Calculated properties

We ran MACE-MPA-0 (machine-learned potential) on rhombohedral potassium lanthanum telluride KLaTe2 in R-3m (+2% strain applied along the [1-100] axis) and found that its strain energy Es is 2.247 meV per atom and its uniaxial stress (tension positive) is 0.909 GPa.
When AgI in F-43m (+3% biaxial strain in the (001) plane) is calculated with r²SCAN, the strain energy Es is 2.562 meV per atom and the mean in-plane stress σ∥ (positive = tensile) is 0.377 GPa.